Computed values

formula  space group  method  remark  result
NbVO4  I41md  GW (G0W0 from r2SCAN)  -  calculated band gap 0.93 eV
Rb2Sn(PO4)2  P-3  r2SCAN meta-GGA  -  gap slope with pressure 118 meV/GPa; calculated gap slope with log volume -5.51 eV; calculated least direct gap slope with log volume -5.45 eV; hydrostatic bulk modulus 46.8 GPa
RbTlZnF6  P312  r2SCAN shifted to the HSE06 gap  -  refractive index at long wavelengths 1.46; electronic permittivity 2.12; refractive index at 589 nm 1.47; birefringence at long wavelengths 0.027; birefringence at 589 nm 0.029; Abbe number 57
Sr5LaSe6  C2/m  r2SCAN+rVV10  -  states at the Fermi level 0.23 per eV per atom
Ca2MgPd2  P4/mbm  r2SCAN meta-GGA  -  colour CIELAB (L*) 83; colour CIELAB (a*) -1; colour CIELAB (b*) 13; colour CIELAB (C*) 13
ordered Hf0.75Ti0.25  Imm2  r2SCAN meta-GGA  -  interband ε2 (0.5 eV) 18; interband ε2 (0.75 eV) 42; interband ε2 (1 eV) 39; interband ε2 (1.25 eV) 30; interband ε2 (1.5 eV) 28; interband ε2 (2 eV) 28
Sr2AuSn6  Amm2  r2SCAN meta-GGA  -  states at the Fermi level per eV per atom of its element (Sr 4d) 0.36; states at the Fermi level per eV per atom of its element (Au 5d) 0.068; states at the Fermi level per eV per atom of its element (Sn 5s) 0.038; states at the Fermi level per eV per atom of its element (Sn 5p) 0.34
K4BeAs2  R-3m  r2SCAN + spin-orbit coupling  -  valence spin splitting 0.00 meV; valence spin splitting coefficient α 0.00 eV Å; conduction spin splitting 0.00 meV; conduction spin splitting coefficient α 0.00 eV Å
lanthanum chloromolybdate  P21/c  r2SCAN meta-GGA  -  electron mass (along c) 1.8 m_e; electron mass (along b) 3.8 m_e
Ca2NiO4  I4/mmm  r2SCAN+U  -  unscreened plasma energy of free electrons 2.36 eV; least unscreened plasma energy over polarisations 1.71 eV; lowest plasmon 11.01 eV; sunlight absorbed by an opaque piece 68 %; daylight through a 10 nm film 65 %; width of hyperbolic range 0.00 eV
Ti2Cd  I4/mmm  r2SCAN meta-GGA  -  colour CIELAB (L*) 81; colour CIELAB (a*) -3; colour CIELAB (b*) 2; colour CIELAB (C*) 3
thiospinel CuTi2S4  Fd-3m  r2SCAN meta-GGA  -  Curie temperature 95 K; mean field temperature 147 K; Curie Weiss temperature 147 K; magnon bandwidth 300 meV
Mn3FeCo4  P4/mmm  r2SCAN meta-GGA  -  site moments (Fe) 2.96 μB
WFeRuIr  Pmmm  r2SCAN meta-GGA  -  colour CIELAB (L*) 84; colour CIELAB (a*) 0.00; colour CIELAB (b*) 0.00; colour CIELAB (C*) 0.00
Fr2KInF6  Fm-3m  r2SCAN meta-GGA  -  mean Bader charge (Fr) 0.94 e; mean Bader charge (K) 0.89 e; mean Bader charge (In) 2.16 e; mean Bader charge (F) -0.82 e
La3Zn4In2  C2/m  r2SCAN meta-GGA  -  calculated band gap 0.00 eV
CsAgHfSe3  P21/m  r2SCAN+rVV10  -  formation energy -1.27 eV/atom
Zr5FeBi3  P-62m  r2SCAN meta-GGA  metallic, and in good metals electrons carry most of the heat  bulk over shear modulus 1.79; longitudinal sound speed 4.41 km/s; transverse sound speed 2.49 km/s; mean sound speed 2.77 km/s; Debye temperature 295 K; minimum lattice thermal conductivity 0.67 W/(m K)
Mg2ZrRh3  P-3m1  r2SCAN meta-GGA  -  shear modulus 70.1 GPa; Young's modulus 182 GPa; Poisson ratio 0.30; density 7.93 g/cm³; hydrostatic bulk modulus 150 GPa; universal anisotropy index 0.02
BiTi4N2S  P-6m2  r2SCAN meta-GGA  -  formation energy -1.36 eV/atom
TlCrF3  P4/mbm  r2SCAN+U  -  magnetic moment 0.00 μB/atom
Ag6Cu6Sb4SeS12  I-43m  r2SCAN meta-GGA  -  calculated band gap 0.00 eV
Ag3Bi2SnSe6  C2/m  r2SCAN meta-GGA  -  electrons per atom (filled shells, Ag 4d) 9.8; band centre from the Fermi level (filled shells, Ag 4d) -3.88 eV; electrons per atom (filled shells, Bi 6s) 2.0; band centre from the Fermi level (filled shells, Bi 6s) -10.85 eV; electrons per atom (filled shells, Bi 6p) 2.3; electrons per atom (filled shells, Sn 5s) 1.7
La2Rh3Al9  Cmcm  r2SCAN meta-GGA  -  mean Bader charge (La) 1.23 e; mean Bader charge (Rh) -3.72 e; mean Bader charge (Al) 0.97 e
CaMgAg4  P6/mmm  r2SCAN meta-GGA  -  width of hyperbolic range 0.00 eV; mean interband ε2 from 800 to 2500 nm 19
CuAu-ordered CuInS2  P-4m2  r2SCAN meta-GGA  -  distance to the next valence band 0.00 eV
TlAgSr2I6  R3  r2SCAN+rVV10  -  band centre from the valence band top (filled shells, I 5p) -1.82 eV
TaNbPdPt  P4mm  r2SCAN meta-GGA  -  unscreened plasma energy of free electrons 4.87 eV; least unscreened plasma energy over polarisations 3.93 eV; lowest plasmon 12.64 eV; sunlight absorbed by an opaque piece 42 %; daylight through a 10 nm film 19 %; width of hyperbolic range 0.00 eV
Na2TiSnF8  Cmmm  r2SCAN meta-GGA  -  quadrupole coupling size (Ti) 11.1 MHz; highest NQR line (Ti) 2.23 MHz; field gradient Vzz (Sn) -23.4 ×10²¹ V/m²; field gradient's asymmetry (Sn) 0.30
ScRu2Si  Cmcm  r2SCAN meta-GGA  -  bulk modulus 192 GPa
Sr2InTaO6  C2/m  r2SCAN meta-GGA  -  electrons per atom (filled shells, O 2p) 5.1; band centre from the valence band top (filled shells, O 2p) -1.69 eV
Rb2MnMoN4  C2  r2SCAN meta-GGA  -  states at the Fermi level per eV per atom of its element (Mn 3d) 0.37; states at the Fermi level per eV per atom of its element (Mo 4d) 0.15; states at the Fermi level per eV per atom of its element (N 2p) 0.086